Computed values

* Al5GaP3As3 [P3m1]: r²SCAN hole effective mass (harmonic mean over directions) 0.313 m_0
* Ti2CaBaO6 [R3m]: GGA-PBEsol hole effective mass (harmonic mean over directions) 1.245 m_0
* Ti3SrBa2O9 [Cmmm], biaxially strained by +1% in the (001) plane: GGA-PBEsol (remark: doubtful) hole effective mass (harmonic mean over directions) 1.160 m_0
* ScBN2 [Cm]: GGA-PBE hole effective mass (harmonic mean over directions) 1.069 m_0
* Ti2CaPbO6 [Pmm2]: GGA-PBE (remark: doubtful) hole effective mass (harmonic mean over directions) 1.415 m_0
* Sn3Ge5S4Se4, sheet, +3% biaxial strain in its plane: GLLB-SC hole effective mass (harmonic mean over directions) 0.347 m_0
* Cd5S3Se2 [R3m], P = 8 GPa: GGA-PBEsol hole effective mass (harmonic mean over directions) 0.236 m_0
* Hf2GeSiO8 [Cmm2], [001], [100] shear strain component = +1.8%: GGA-PBE hole effective mass (harmonic mean over directions) 2.110 m_0
* AlScLa2O6 [I4/m], biaxially strained by -0.8% in the (001) plane: GGA-PBE hole effective mass (harmonic mean over directions) 1.054 m_0
* GeTi2O6 [C2]: GGA-PBE (remark: doubtful) hole effective mass (harmonic mean over directions) 2.622 m_0
* SnZrS3Se [P3m1]: vdW-DF hole effective mass (harmonic mean over directions) 0.319 m_0
* Zn5MgO6 [P3m1], +1.5% uniaxial deformation along [1-100]: GGA-PBEsol hole effective mass (harmonic mean over directions) 0.567 m_0, strain energy Es 0.949 meV atom⁻¹, axial stress under uniaxial loading (tensile positive) 1.794 GPa
* GeSi15 [P3m1]: GFN1-xTB (tight binding) (remark: doubtful: the gap is so narrow that the bands may be inverted) hole effective mass (harmonic mean over directions) 0.379 m_0
* Mo4S4SeTe3 [Pm], biaxially strained by +0.5% in the (001) plane: r2SCAN+D3(BJ) hole effective mass (harmonic mean over directions) 1.114 m_0, strain energy Es 0.660 meV atom⁻¹, average of the two in-plane principal stresses (tension taken as positive) 1.088 GPa
* Zn2CaS2Te [Imm2]: GGA-PBE hole effective mass (harmonic mean over directions) 0.863 m_0
* AlGa3As4 [Pm]: DFT-LDA hole effective mass (harmonic mean over directions) 0.133 m_0
* Sr2PbTiO6 [I4/m]: r²SCAN (remark: doubtful) hole effective mass (harmonic mean over directions) 2.226 m_0
* LiC [Immm], -2% biaxial strain in the (001) plane: GGA-PBE (remark: doubtful) hole effective mass (harmonic mean over directions) 1.751 m_0
* hexagonal GaInO3 [P63/mmc]: GGA-PBE hole effective mass (harmonic mean over directions) 1.534 m_0
* MoW2O9 [Cmmm], -2.25% (001) biaxial strain, out-of-plane dimension fixed: r²SCAN (remark: doubtful) hole effective mass (harmonic mean over directions) 1.799 m_0
* TiHfPb2O6 [Fm-3m]: GGA-PBEsol hole effective mass (harmonic mean over directions) 0.438 m_0, Hill shear modulus 63.98 GPa, polycrystalline Young's modulus (Hill) 171.9 GPa, elastic modulus C11 328.6 GPa, elastic modulus C12 111.1 GPa
* HgZnBr4, 2D form, biaxial in-plane strain ε = +3.6%: SCAN hole effective mass (harmonic mean over directions) 0.953 m_0, strain energy Es 14.50 meV atom⁻¹, average in-plane stress σ2D (+ tensile, − compressive) 1.475 N/m
* Be4CdS3Se2 [R3m]: GGA-PBEsol hole effective mass (harmonic mean over directions) 0.655 m_0, Hill shear modulus 43.12 GPa, polycrystalline Young's modulus (Hill) 109.4 GPa, elastic modulus C11 134.0 GPa, elastic modulus C12 46.92 GPa
* GeSi2N4 [Pm], -1.5% uniaxial strain along [100]: GGA-PBEsol hole effective mass (harmonic mean over directions) 1.150 m_0, strain energy Es 2.050 meV atom⁻¹, axial stress under uniaxial loading (tensile positive) -3.789 GPa
* chalcopyrite copper aluminum disulfide, +2% uniaxial deformation along [100]: revPBE+D3(BJ) hole effective mass (harmonic mean over directions) 0.749 m_0 [experimental value: unstrained CuAlS2 (I-42d): hole mass 1.1 m_e (single crystal, heavy holes, topmost valence band V1, from exciton translation mass 1.0-1.3, exciton reflectivity analysis)]
* Al4Se3S [P3m1]: PBEsol+D3 hole effective mass (harmonic mean over directions) 0.422 m_0
* alpha-SnS [Pnma], +1% uniaxial strain along [001]: rev-vdW-DF2 hole effective mass (harmonic mean over directions) 0.309 m_0, strain energy Es 0.149 meV atom⁻¹, axial stress under uniaxial loading (tensile positive) 0.231 GPa [experimental value: unstrained SnS (orthorhombic, Pnma): hole mass 0.95 m_e (density-of-states)]
* bismuth monobromide (BiBr) [C2/m], lattice parameters set to BiI values: rev-vdW-DF2 hole effective mass (harmonic mean over directions) 0.598 m_0
* SrBa3O2Cl4 [Cm]: GGA-PBE (remark: doubtful) hole effective mass (harmonic mean over directions) 8.486 m_0
* H2SnMoO6 [R-3]: r²SCAN (remark: doubtful) hole effective mass (harmonic mean over directions) 1.187 m_0
* SiGe5N8 [Cc], biaxially strained by -2.4% in the (001) plane: GGA-PBE (remark: doubtful) hole effective mass (harmonic mean over directions) 1.863 m_0
* tetragonal BaO2 [I4/mmm]: LAK (remark: doubtful) hole effective mass (harmonic mean over directions) 2.933 m_0